Simulation summary

Q: What does r2SCAN give for B1 Ga2 Mg3 Rh3 (P-62m, no. 189)?
A: The plasma energy is 2.86 eV, the Fermi velocity vF (rms) is 4.02 ×10⁵ m/s, the figure of merit ρ0λ is 26.3 ×10⁻¹⁶ Ω m², the smallest principal plasma frequency is 2.48 eV, the Drude plasma energy (maximum over directions) is 3.51 eV and the figure of merit ρλ along the optimal transport axis is 17.8 ×10⁻¹⁶ Ω m².

Q: What does r2SCAN+U+rVV10 give for TlCa2MnCl8 (P2/m)?
A: The energy above hull (E_hull) is 70 meV per atom, the mass per unit volume is 3.26 g/cm^3 and the E_form (SOC) is -1.940 eV atom⁻¹.